DFT results

[r2SCAN] O4S3Y4 (Amm2, #38): highest phonon frequency = 613 cm-1, highest longitudinal phonon frequency at gamma = 572 cm-1, mean phonon frequency = 284 cm-1, Debye temperature of the mean phonon frequency = 545 K, widest phonon gap = 17 cm-1, zero point energy = 52.8 meV/atom
[r2SCAN+rVV10] C4H4MnN8O2 (P2_1/c, #14): highest phonon frequency = 3246 cm-1, mean phonon frequency = 878 cm-1, Debye temperature of the mean phonon frequency = 1685 K, widest phonon gap = 992 cm-1, zero point energy = 163.3 meV/atom, isochoric specific heat at 298 K = 0.929 J/(g K)
[r2SCAN] CuSb3Zr5 (P6_3/mcm, #193): highest phonon frequency = 265 cm-1, mean phonon frequency = 151 cm-1, Debye temperature of the mean phonon frequency = 290 K, widest phonon gap = 0 cm-1, zero point energy = 28.1 meV/atom, isochoric specific heat at 298 K = 0.242 J/(g K)
[r2SCAN+rVV10] I3Np (Cmcm, #63): highest phonon frequency = 140 cm-1, highest longitudinal phonon frequency at gamma = 138 cm-1, mean phonon frequency = 82 cm-1, Debye temperature of the mean phonon frequency = 158 K, widest phonon gap = 0 cm-1, zero point energy = 15.3 meV/atom